Simulation summary

We ran DFT-PBEsol on tetragonal Hf4SnPbAs6 (I-42m) (lattice parameters set to Hf4PbGeAs6 values) and found that its N(E) within ~0.4 eV of EF is 0.377 states/eV per atom. We ran DFT-r2SCAN on LiCuGa2Se2S2 (C2) (+1.2% biaxial strain in the (010) plane) and found that its lowest zone-center optical phonon frequency (negative if imaginary) is 74.74 cm^-1. When monoclinic SrH2Se2 (C2/m) is calculated with rev-vdW-DF2, the V/N is 24.8 Å³/atom. When Pt2Si (I4/mmm) (-2.4% biaxial strain in the (100) plane) is calculated with DFT-PBEsol, the N(E) within ~0.2 eV of EF is 0.294 states/eV per atom, the average vF is 8.766 10⁵ m/s, the energy relative to the unstrained structure is 14.13 meV/atom and the mean in-plane stress σ∥ (positive = tensile) is -6.173 GPa. We ran PET-MAD-S 1.6 (machine-learned potential) on In4AlAs4Sb (R3m) and found that its E_form is -0.37 eV/atom. We ran vdW-DF-C09 on rhombohedral Sn4SSe3 (R-3m) and found that its lowest zone-center optical phonon frequency (negative if imaginary) is 38.48 cm^-1. We ran HSE12s on Si3C (P-3m1) (+3% uniaxial strain along [11-20]) and found that its calculated VBM–CBM gap is 0.00 eV. We ran DFT-HSE06 on tetragonal Mg2LaPtGa (I4mm) and found that its N(E) within ~0.2 eV of EF is 0.448 states/eV per atom. When monoclinic Ca4Cu3AuGa2 (Cm) (biaxially strained by +2% in the (001) plane) is calculated with DFT-HSE06, the V/N is 22.6 Å³/atom. We ran DFT (LDA) on tetragonal NbRh (P4/mmm) (biaxially strained by -0.8% in the (100) plane) (remark: without LO-TO splitting) and found that its ω_max(Γ) is 240 cm^-1. We ran N12-SX on Cd2PAt (I-42d) and found that its calculated direct gap Eg,dir is 1.586 eV. When tetragonal FeO (P4_2/mmc) (lattice parameters set to CuO values) is calculated with DFT-HSE06, the net magnetization is 2.00 μB per atom. We ran EV93 on BaPdF6 (Fm-3m) (remark: doubtful) and found that its average electron effective mass is 1.32 m_e. When rhombohedral CsInS2 (R-3m) is calculated with PET-MAD-S 1.6 (machine-learned potential), the V/N is 27.0 Å³/atom. We ran PET-OMat-S (machine-learned potential) on InHf4N4 (I4/m) and found that its V/N is 14.3 Å³/atom. When tetragonal NaTbO2 (I4_1/amd) (biaxially strained by +1% in the (001) plane) is calculated with LDA (VWN), the largest single-site spin moment (m_max) is 5.885 μ_B. We ran PET-OMat-S (machine-learned potential) on fcc Au (uniaxial strain ∥ [111]: +0.75%) and found that its energy relative to the unstrained structure is 0.060 meV/atom and its stress along the uniaxial loading direction (positive for tension) is 0.137 GPa. We ran rVV10 on CaAgSCl (R-3m) and found that its average electron effective mass is 0.42 m_e. We ran DSH on MgB2C2 (Pnnm) (at 5 GPa) and found that its calculated direct gap Eg,dir is 2.778 eV. When BaAgSeF (P4/nmm) (+2% uniaxial strain along [100]) is calculated with PET-OMAD-S+D3(BJ) (machine-learned potential), the energy relative to the unstrained structure is 1.801 meV/atom and the stress along the uniaxial loading direction (positive for tension) is 1.428 GPa. We ran DFT-r2SCAN on trigonal Cr2SiMoC4 (P3m1) and found that its net magnetization is 0.55 μB per atom. When monoclinic In2GaAs2P (Cm) is calculated with DFT-PBEsol, the E_form is -0.24 eV/atom. We ran BEEF-vdW on Zr5TiZn2In4 (I4/mmm) and found that its V/N is 20.7 Å³/atom. We ran SevenNet-0+D3(BJ) (machine-learned potential) on tetragonal Ag4Au2TaNbS8 (P-4m2) (-3% equibiaxial strain in (001), other strain components zero) and found that its energy relative to the unstrained structure is 9.921 meV/atom and its mean in-plane stress σ∥ (positive = tensile) is -2.324 GPa.